Computed values

Compound  Symmetry  System  Theory  out-of-plane (c-axis) ρλ product [10⁻¹⁶ Ω m²]
IrNi  No. 123  superlattice with a 1 + 1 repeat  rSCAN  5.454
RhPd  No. 164  superlattice with a 3 + 3 repeat  DFT (PBEsol)  7.345
RhPt  P4/mmm  1 + 1 superlattice  DFT (PBE)  3.204